Computed values

Formula  System  Method  Remark  Result
a-Ga-Zn-O (cation ratio Ga:Zn = 1:5)  Zn atom (bonded to 4 O at 1.93 to 2.08 Å), defect-free quenched configuration #7  r²SCAN  such values missed their lab check; a learned potential made the glass  C_Q (e²qQ/h) of ⁶⁷Zn 28.5 MHz; asymmetry η_Q of the quadrupole coupling tensor 0.48
Ir(111)-(2×2) with 0.25 ML of O in fcc sites  intact adsorbed BMe3, adsorption density 0.98 nm⁻²  r²SCAN on r²SCAN+rVV10 geometries  -  work function (WF) of the surface with the adsorbed species 5.96 eV